We ran r²SCAN on a dilute Ga solute in NiPd3Si4 [P21/m] (remark: it replaces Si) and found that its dissolution energy at saturation is -0.15 eV and its solute misfit volume is 1.1 Å³ per solute atom.